monoclinic HfO₂(001) after fluorination, with 7.6 F atoms/nm² in bridge sites, intact adsorbed SiH4, coverage 0.95 × 10¹⁴ cm⁻² by r2SCAN on r2SCAN+rVV10 geometries (remark: one of several forms of this termination; the surface is metastable, as it has a lower form) -> shift of the vacuum level by the adsorbate (relative to the adsorbate-free surface) -0.41 eV
(0001) face of hexagonal-phase La₂O₃ after hydroxylation, with OH at an areal density of 10.0 nm⁻², adsorbed product of the step O-H* + O-Ti(NMe2)3* → (O)2Ti(NMe2)2* + HNMe2 (earlier: Ti(NMe2)4 binds at O-H and loses NMe2 as HNMe2), coverage 0.83 × 10¹⁴ cm⁻² by r2SCAN on r2SCAN+rVV10 geometries (remark: one of several forms of this termination; the surface is metastable, as it has a lower form; the product may have lower forms) -> shift of the vacuum level by the adsorbate (relative to the adsorbate-free surface) 0.24 eV